Calculated properties

With r2SCAN, we obtain for Mg3CuGa3 (space group C2/m) a rigidity modulus of 29 GPa and an E of 75 GPa.